Simulation summary

a 6-atom Al cluster on Ta(110), unreacted with the surface / RPBE (remark: the same calculation in r2SCAN+rVV10 missed its lab check) / energy of the heaped or upright form less the flat-lying form: 0.21 eV
HCN* dissociation to CH* + N* at the (0001) surface of ruthenium / r2SCAN+rVV10//rev-vdW-DF2 (remark: not checked against measurements) / surface reaction energy ΔE, each adsorbate in its own cell: -1.22 eV
CaSi (space group Cmcm), Si–vacancy pair on the Ca sublattice / PBEsol + transition-state theory with r2SCAN vibrations (remark: the same calculation in r2SCAN missed its lab check on diffusion in compounds; a lower path may exist) / log₁₀ of the defect's own diffusivity parallel to c (cm²/s, not multiplied by defect concentration) at 300 °C: -9.2
pristine tungsten (110) substrate, surface W atom (bonded to H and 10 W, and to C and Hf of the adsorbate; 0.1 Å above the adsorbate-free surface's top heavy atom; one of 3 alike) beside reacted HfCp2Me2 (split into C10H10Hf (on W) and 2 × CH3 (on W)), surface concentration Γ = 0.88 nm⁻² / r2SCAN ΔSCF on r2SCAN+rVV10 geometries (remark: its lab check passed, but had no case like this; other products may be lower) / W 4f7/2 core-level binding energy (CLBE, Fermi-level reference, aligned to one measured peak): 31.18 eV / W 4f7/2 CLS relative to the substrate component: -0.21 eV / initial-state term of ΔEB(W 4f7/2) relative to the substrate line: -0.11 eV / final-state contribution to the W 4f7/2 core-level shift relative to the substrate peak: -0.10 eV
amorphous InGaZnO4 of low density (5.53 g/cm³), Zn atom (bonded to 4 O at 1.90 to 2.06 Å), defect-free, quenched sample 5 / r2SCAN with semicore states (remark: such values missed their lab check; a learned potential made the glass) / ⁶⁷Zn NMR quadrupolar coupling parameter C_Q: -22.4 MHz
amorphous Si3N4 with 4.3×10¹⁴ cm⁻² NH2 and 4.3×10¹⁴ cm⁻² NH, reaction N-H* + HfCl4 → N-HfCl3* + HCl at a full inhibitor layer of 1,2-ethanedithiol (bound by ethanedithiol + NH2* → C2H5S2* + NH3; 3.4 per nm²), 1.16 nm² supercell / ωB97M-V//r2SCAN+rVV10 (remark: not checked against measurements; its edge-sharing tetrahedra may be unusually reactive; one patch of a glass that a learned potential made; the reference layer relaxed to a lower form; the slab has a lower form) / ΔE, separated reactants → separated products: 0.16 eV
Ga2O3 (amorphous), Ga atom (neighbours O at 1.87, 1.89, 1.89, 1.91 and 2.16 Å; nearest metal Ga at 2.80 Å; 4.59 Å from the defect) at an O vacancy (charge +1; the missing O was bonded to 3 Ga; nearest metals Ga at 1.7 Å, Ga at 2.3 Å, Ga at 3.1 Å, Ga at 3.3 Å and Ga at 3.6 Å) / r2SCAN (remark: not checked against measurements; a learned potential made the glass; this method's Ga and In couplings were 30 to 70% too small in two measured radicals; the isotropic part lacks core polarization; this form is never the stable one in HSE06) / A_iso(⁶⁹Ga): 48.6 MHz / principal value of A(⁶⁹Ga) with the smallest magnitude: 46.7 MHz / gallium-69 principal hyperfine parameter A of intermediate magnitude: 47.2 MHz / principal ⁶⁹Ga HFCC (largest in magnitude): 51.9 MHz
SiF on the Si-terminated (110) surface of Mo5Si3 / rev-vdW-DF2 / net QTAIM charge on the adsorbate: -0.06 e / ΔΦ_ads at an area of 1.01 nm² per adsorbate: 0.09 eV / highest harmonic wavenumber of the adsorbate: 861 1/cm